Calculated properties

optB88-vdW//r2SCAN+rVV10 run on bare Ru(0001) surface, reaction Ru(dmbd)(CO)3 → C9H9O3Ru* + H* (by C-H scission; Ru(dmbd)(CO)3 = tricarbonyl(2,3-dimethylbutadiene)ruthenium) at a full inhibitor layer of butanal (bound by butanal → C4H7O* + ½ H2; 3.8 per nm²), less one molecule per cell,, 1.57 nm² cell (remark: not checked against measurements) finished: transition-state energy (relative to the separated reactants) = -0.03 eV, activation barrier (from the adsorbed state) = 0.67 eV, shift of the transition-state energy by the inhibitor (inhibited less uninhibited surface, each at its best site) = 2.84 eV, reaction energy (from the separated reactants to the adsorbed products) = -0.73 eV
HSE06-D3(BJ)//r2SCAN+rVV10 run on a-SiO2 with a surface OH coverage of 4.1 per nm², reaction O-H* + MoCl5 → O-MoCl4* + HCl at a full inhibitor layer of 1,3-dimethylimidazol-2-ylidene (bound by IMe + H* → C5H9N2*; 0.7 per nm²), 1.45 nm² cell (remark: not checked against measurements; one patch of a glass that a learned potential made; the slab has a lower form) finished: transition-state energy (relative to the separated reactants) = -0.27 eV, activation barrier (from the adsorbed state) = 2.02 eV, shift of the transition-state energy by the inhibitor (inhibited less uninhibited surface, each at its best site) = 0.24 eV, reaction energy (from the separated reactants to the adsorbed products) = -0.53 eV, reaction energy (from the separated reactants to the separated products) = -0.68 eV
optB88-vdW//r2SCAN+rVV10 run on a-Al2O3 with a surface OH coverage of 7.2 per nm², reaction Mo(CO)6 → Mo(CO)5* + CO at a full inhibitor layer of acetylacetone (enol) (bound by Hacac + OH* → C5H7O2* + H2O; 3.6 per nm²), 1.11 nm² cell (remark: not checked against measurements; a surface atom is drawn up, over an unknown barrier; an unconfirmed saddle; one patch of a glass that a learned potential made; the slab has a lower form) finished: transition-state energy (relative to the separated reactants) = 1.18 eV, activation barrier (from the adsorbed state) = 1.85 eV
rev-vdW-DF2//r2SCAN+rVV10 run on bare Cu(111), reaction Ta(NMe2)5 → C10H29N5Ta* + H* (by C-H scission; Ta(NMe2)5 = pentakis(dimethylamido)tantalum) at a full inhibitor layer of acetic acid (bound by AcOH → C2H3O2* + ½ H2; 6.7 per nm²), less one molecule per cell,, 1.48 nm² cell (remark: not checked against measurements; the inhibitors move aside, over an unknown barrier) finished: transition-state energy (relative to the separated reactants) = 1.32 eV, activation barrier (from the adsorbed state) = 1.97 eV, shift of the transition-state energy by the inhibitor (inhibited less uninhibited surface, each at its best site) = 1.65 eV, reaction energy (from the separated reactants to the adsorbed products) = -0.18 eV
rev-vdW-DF2//r2SCAN+rVV10 run on a-Si3N4 surface bearing 4.3 NH2 groups and 4.3 NH groups per nm², reaction N-H* + HfCp(NMe2)3 → N-Hf(C5H5)(NMe2)2* + HNMe2 (HfCp(NMe2)3 = (cyclopentadienyl)tris(dimethylamido)hafnium) at a full inhibitor layer of pivalic acid (bound by tBuCOOH + NH2* → C5H9O2* + NH3; 3.4 per nm²), 1.16 nm² cell (remark: not checked against measurements; from a constrained structure, not a true saddle; its edge-sharing tetrahedra may be unusually reactive; one patch of a glass that a learned potential made; the slab has a lower form) finished: transition-state energy (relative to the separated reactants) = 9.89 eV, activation barrier (from the adsorbed state) = 10.56 eV, shift of the transition-state energy by the inhibitor (inhibited less uninhibited surface, each at its best site) = 10.19 eV
optB88-vdW//r2SCAN+rVV10 run on bare W(110) surface, reaction MoCl5 → MoCl4* + Cl* at a full inhibitor layer of 1,3-dimethylimidazol-2-ylidene (bound by IMe → C5H7N2* + ½ H2; 3.4 per nm²), 1.48 nm² cell (remark: not checked against measurements; an unconfirmed saddle; the inhibitors move aside, over an unknown barrier) finished: transition-state energy (relative to the separated reactants) = -2.69 eV, activation barrier (from the adsorbed state) = 0.09 eV, shift of the transition-state energy by the inhibitor (inhibited less uninhibited surface, each at its best site) = 3.31 eV
rev-vdW-DF2//r2SCAN+rVV10 run on clean (100)-oriented TiN surface, reaction [C4H9S]* + MoCp2H2 → H* + [C4H9S]MoH(C5H5)2 (MoCp2H2 = bis(cyclopentadienyl)dihydridomolybdenum) at a full inhibitor layer of butanethiol (bound by BuSH → C4H9S* + ½ H2; 5.6 per nm²), less one molecule per cell,, 1.78 nm² cell (remark: not checked against measurements; a higher saddle may lie on the way; from a constrained structure, not a true saddle; the reference layer relaxed to a lower form) finished: transition-state energy (relative to the separated reactants) = 2.41 eV, activation barrier (from the adsorbed state) = 2.86 eV
rev-vdW-DF2//r2SCAN+rVV10 run on amorphous HfO2 with 6.7 OH per nm², reaction O-H* + HfCpCl3 → O-Hf(C5H5)Cl2* + HCl (HfCpCl3 = trichloro(cyclopentadienyl)hafnium) at a full inhibitor layer of bis(dimethylamino)dimethylsilane (bound by SiMe2(NMe2)2 + H* → SiC4H12N* + C2H7N; 1.7 per nm²), 1.19 nm² cell (remark: not checked against measurements; from a constrained structure, not a true saddle; one patch of a glass that a learned potential made) finished: transition-state energy (relative to the separated reactants) = -0.08 eV, activation barrier (from the adsorbed state) = 0.41 eV, shift of the transition-state energy by the inhibitor (inhibited less uninhibited surface, each at its best site) = 0.87 eV